Crystal  System  Method  Remark  Et − Ev (+4/+2), a-InGa3Zn2O8 [eV]
oxygen vacancy with 2 incorporated hydrogen atoms near the interface of amorphous Al2O3 on amorphous InGa3Zn2O8  1.2 Å into the amorphous Al2O3 from interface 1  HSE06  one site in one model; the glass itself may hold the carrier; the passivant doesn't stay bonded at the defect; includes a wider rearrangement of the stack; its depth differs with its charge; this method missed its lab check  2.58